With PBEsol, we obtain for Ga2AlInAsP3 (space group Cm) a volume of 22.0 Å³ per atom. With PBEsol, we obtain for WNbO5 (space group No. 38) a lattice constant a of 3.825 Å, a lattice constant b of 3.808 Å, a lattice constant c of 12.94 Å, a density of 6.287 g/cm³, a mean distance to the nearest neighbour of 1.914 Å and a shortest distance from Nb to its first shell of neighbours of 1.902 Å. With rev-vdW-DF2, we obtain for NbSiC2 (space group No. 186) a volume of 12.3 Å³ per atom. Calculations on ordered Ge1.5Si0.5C (space group No. 156) with SCAN (remark: doubtful: it includes the strain energy of another functional's geometry) yield an energy of formation of 0.40 eV per atom.